DFT results

Crystal; Case; Theory; Remark; Result
WOF4* → WOF3* + F* on Cl-precovered, Si-terminated tetragonal WSi2(112) (6.4 Cl/nm²); 1.24 nm² cell; r2SCAN+rVV10//rev-vdW-DF2; "the same calculation in rev-vdW-DF2 missed its lab check on clean surfaces' barriers; the layer has a lower arrangement that the search missed; the surface itself rearranges; may include a further rebuilding of the surface; it binds differently on the clean surface; the clean surface's value is doubtful"; difference in gas-referenced transition-state energy between the covered and clean surfaces (covered − clean) 1.01 eV
β-Ga2O3 (C2/m) with Se on 5.56% of the O sites (3.2×10²¹ cm⁻³); periodic array of neutral dopants, site beside 3 Ga (1 of them tetrahedral), at the undoped r2SCAN lattice, no spin-orbit coupling; HSE06 on r2SCAN geometries; "not checked against measurements; the valence band edge is ill-defined"; "calculated centroid of the Se p-derived gap state above the VBM 0.81 eV; calculated selenium p gap-level bottom, from the VBM 0.03 eV; calculated selenium p gap-level top above the VBM 1.23 eV; occupancy of the Se p level in the band gap 100 %; Se share of the in-gap Se p level 38 %"